Task: estimate the r²SCAN result for a substitutional W impurity at the Al site (W(Al)) in zinc-blende aluminum monophosphide in F-43m (substituted fraction x = 1/27).
Answer: a 5.482 Å, mean dopant-site bond length (CN = 4) 2.389 Å and ΔV/V (per-atom volumes) 0.141 %

Q: What does GGA-PBEsol give for NaCaTa2N4 in P2/m?
A: The electronic DOS in a window of about ±0.4 eV centered on the Fermi energy is 0.242 states/eV per atom and the energy of mixing ΔE_mix (reference states: CaTaN2 and NaTaN2, both in space group R-3m) is -7.729 meV/atom.

Q: What does r²SCAN give for KLaGeSe4 in P2_1?
A: The computed largest spacing between adjacent energy levels near the Fermi level is 2.114 eV and the computed HOMO-LUMO energy gap ΔE_HL is 2.114 eV.

Task: estimate the HSE result for PtAu (10-10) in P6_3/mmc (12.1 Å slab).
Answer: computed electronic band gap 0.00 eV
In the lab, bulk Au0.5Pt0.5 (alloy) shows a band gap of 0 eV (metallic, no gap).

Task: estimate the r2SCAN+rVV10 result for a neutral Co-on-Pt antisite in FeCo2Pt in P4/mmm (32-atom cell, from the pure elements).
Answer: ΔE_f 0.76 eV

Q: What does vdW-DF3-opt2 give for the (001) surface of Zr2O in P42/mnm (8.1 Å film)?
A: The electronic DOS in a window of about ±0.2 eV centered on the Fermi energy is 0.904 states/eV per atom.

Task: estimate the DFT-LDA result for TaRhSi (0 0 1) in Pnma (10.9 Å slab).
Answer: WF 4.47 eV

Task: estimate the HISS result for the (110) surface of V3W in Fm-3m (4.3 Å film).
Answer: electronic DOS in a window of about ±0.2 eV centered on the Fermi energy 1.117 states/eV per atom